Calculated properties

The initial uptake of HfCl4 after the inhibitor acetylacetone (enol) (100 Pa; a layer with a one-molecule gap in each cell wherever it stays) on bare TiN(100) versus amorphous SiO2 with 4.1 OH per nm² (precursor at 10 Pa) was studied in transition-state theory on rev-vdW-DF2//r2SCAN+rVV10 (no better than guessing on published processes) (remark: this method missed its lab check on sticking probabilities; first steps on ideal surfaces, not a film's selectivity; one patch of a glass that a learned potential made; the slab has a lower form; this approach missed its lab check on selectivity; uptake on TiN(100) is rough), where its log10 of the uptake rate ratio, TiN(100) versus SiO2, 150 °C equals 0.1, its log10 of the uptake rate ratio, TiN(100) versus SiO2, 250 °C equals 0.4 and its log10 of the uptake rate ratio, TiN(100) versus SiO2, 350 °C equals 0.8.